Br3 K1 Mg1 (Pnma) was studied in r2SCAN+rVV10, where its E_f equals -1.8 eV atom⁻¹.